Simulation summary

[RS-DDH] stannite-type Ag2ZnSnS4, +1% equibiaxial strain in (110), other strain components zero: computed smallest direct gap = 1.407 eV
[r2SCAN meta-GGA] tetragonal Ir2PdGa3 in P4/mmm, tetragonal: density of states within about 0.4 eV of the Fermi level = 0.243 states/eV per atom
[HSE06 hybrid DFT] tetragonal Ti6Zn2AlIn3 in I4mm, tetragonal: formation energy = -0.22 eV per atom
[r2SCAN+SOC] orthorhombic Zr4CN3 in Amm2, orthorhombic: density of states within about 0.2 eV of the Fermi level = 0.600 states/eV per atom